First-principles data

According to r²SCAN, Hg2Mg3Se4Te (Imm2) has a volumetric mass density of 5.293 g/cm^3, a mean distance to the closest neighbouring atom of 2.631 Å, a unit cell dimension a of 4.356 Å, a length of lattice vector b of 4.361 Å, a c-axis lattice parameter of 30.31 Å and a Mg-site bond length averaged over the 4 nearest neighbours of 2.618 Å.
At the PBEsol level, Y6AsS4 (Cmcm) shows a volumetric mass density of 5.118 g/cm^3, a mean distance to the closest neighbouring atom of 2.693 Å, a unit cell dimension a of 3.863 Å, a length of lattice vector b of 12.63 Å, a c-axis lattice parameter of 19.58 Å and a mean radius of the first coordination shell around the yttrium site of 2.754 Å.
According to HSE06, AuAsSe4 (C2/c) has a volumetric mass density of 5.671 g/cm^3, a mean distance to the closest neighbouring atom of 2.374 Å, a unit cell dimension a of 9.254 Å, a length of lattice vector b of 8.041 Å, a c-axis lattice parameter of 9.407 Å and a lattice angle β of the conventional cell of 100.4 °.
At the r²SCAN level, In4Pd2GaAl (P-6m2) shows a volumetric mass density of 7.773 g/cm^3, a mean distance to the closest neighbouring atom of 2.805 Å, a unit cell dimension a of 4.476 Å, a c-axis lattice parameter of 9.465 Å and an In-site bond length averaged over the 11 nearest neighbours of 3.051 Å.